Formula  Symmetry  System  Functional  Ionization energy [eV]
SrTlO2Br  P21/m  (001) surface, 16.4 Å film  PBEsol  5.28
In3Ga2As3Sb2  Imm2  (100) surface, 8.6 Å film  SOGGA  4.52